- reaction [Sn(C3H2O4)(H2O)2] + C3H2O4²⁻ ⇌ [Sn(C3H2O4)2]²⁻ + 2 H2O in aqueous solution, ligand, in any protonation state: malonate: r2SCAN-D4/SMD//B3LYP-D4 with 12 explicit outer waters (remark: the same calculation in ωB97M-V/SMD missed its lab check; the method's mean absolute error on like measurements is 2.9 log units) log stability constant (log₁₀ K) at 25 °C 2.5
- NbBr5 adsorbed on Si-terminated NbSi2(10-12) precovered with 6.5 CH3 per nm², 1.53 nm² cell: r2SCAN+rVV10//rev-vdW-DF2 (remark: the same calculation in rev-vdW-DF2 missed its lab check on clean surfaces; the surface itself rearranges; includes a transfer of charge that depends on the cell, and is probably overstated; it may split as it lands; may include a further rebuilding of the surface) surface binding energy of the adsorbate, E_b (negative if bound) -1.21 eV
- monolayer MoS2, after adsorbing 5.7 H per nm², 1.40 nm² cell: HSE06//r2SCAN+rVV10 (remark: a rebuilt layer, which a real surface needn't reach) E_HOMO of the slab (vs. vacuum level) -5.30 eV, LUMO level of the slab relative to vacuum -4.30 eV
- perovskite SrTiO3 with 4 Ca for Sr in 8 formula units, one quasi-random cell, (111) film at -2% biaxial strain, space group P1: r2SCAN+rVV10 (remark: not checked against measurements; the perovskite cell's tilts and polarity may come from its cation order) energy cost of straining the stress-free cell 49.9 meV per formula unit
- adsorbed SiH3Cl on the Si-terminated tetragonal-phase MoSi2(112) slab with a preadsorbed C6H6 coverage of 1.8 nm⁻², supercell area of 1.65 nm²: optB88-vdW//rev-vdW-DF2 (remark: the same calculation in rev-vdW-DF2 missed its lab check on clean surfaces) surface binding energy of the adsorbate, E_b (negative if bound) -0.53 eV
- Ru(0001) (clean), band of the antisymmetric C-H stretch of CH2 bonded to C and Zn (mixed with the antisymmetric C-H stretch of CH3 bonded to C; one mode per cell) at the reacting site after the step ZnEt2 → ZnEt* + Et*, 1.0 nm² surface cell: DFT (PBEsol) (remark: such values missed their lab check in r2SCAN+rVV10; the product may have lower forms) harmonic frequency 3015 1/cm
- α-cristobalite SiO2(101) with 4.9 single silanols per nm², reaction O-Si(SiCl3)Cl(OH)* + H2O → O-Si(SiCl3)(OH)2* + HCl (co-reactant's ligand exchange; following O-H* + Si2Cl6 → O-Si(SiCl3)Cl2* + HCl and then O-Si(SiCl3)Cl2* + H2O → O-Si(SiCl3)Cl(OH)* + HCl; the grafted Si is bonded to one O of the surface; SiCl3 = trichlorosilyl), 1.63 nm² cell: transition-state theory on r2SCAN+rVV10 (remark: this method missed its lab check on barriers; a higher saddle may lie on the way; a lower path may exist) log10 of the gas-surface reaction rate per available site (s⁻¹) at a reactant partial pressure of 1 Torr and 100 °C -3.5, log10 of the gas-surface reaction rate per available site (s⁻¹) at a reactant partial pressure of 1 Torr and 200 °C -2.6, log10 of the gas-surface reaction rate per available site (s⁻¹) at a reactant partial pressure of 1 Torr and 300 °C -2.0, log10 of the gas-surface reaction rate per available site (s⁻¹) at a reactant partial pressure of 1 Torr and 400 °C -1.6, log10(k/s⁻¹) from the adsorbed state at 100 °C -2.3, log10(k/s⁻¹) from the adsorbed state at 200 °C 0.6
- bare Cu(110), Al atom (in C2H6Al; bonded to 2 C, and to 5 Cu of the surface) of the adsorbed product of the step AlMe3 → AlMe2* + Me*, coverage 0.93 per nm²: r2SCAN on r2SCAN+rVV10 geometries (remark: the product may have lower forms) Bader effective charge of aluminum in the ground state 2.02 e, Bader charge of Al with the core hole (hole charge included) 1.15 e, ΔN_Bader of the adsorbate (core-hole state minus ground state, overestimates charge transfer) 1.59
- β-ZrF4(100) slab with one ZrF4 unit added, ligand transfer F* + SiCl3(CH3) → Cl* + SiFCl2(CH3), which hands Cl to the added Zr atom (originally bonded to 6 F), 1.54 nm² supercell: r2SCAN+rVV10 bond distance of the new Cl–Zr bond in the final state 2.35 Å
- 4H-SiC, complex of a carbon interstitial and magnesium on the silicon site (C_i–Mg_Si), 4H polytype, charge +1, Cs symmetry, local vibrational mode: the highest of 8, shared by the defect's Mg and C: r2SCAN meta-GGA harmonic vibrational frequency shift on substituting ¹³C for the defect's ¹²C -16.7 1/cm, change in harmonic vibrational wavenumber when magnesium-26 replaces magnesium-24 in the defect center -3.7 1/cm, harmonic isotopic shift Δν relative to ¹²C on ¹³C labeling of a single site 1.52 Å from the C of the defect -9.4 1/cm
- gaseous Co(EtCp)F, name: (ethylcyclopentadienyl)fluorocobalt: ωB97M-V//ωB97X-D3(BJ) GS spin multiplicity 4
- 180° DW on (10-10) in wurtzite-type Al0.741Zn0.130Ti0.130N, zigzag inversion domain boundary (IDB*), single random configuration of 216 sites: PBEsol on r2SCAN+rVV10 geometries (remark: not checked against measurements) E_DW 189 mJ/m², average barrier to domain-wall displacement by one step with the wall constrained to stay planar 354 mJ/m²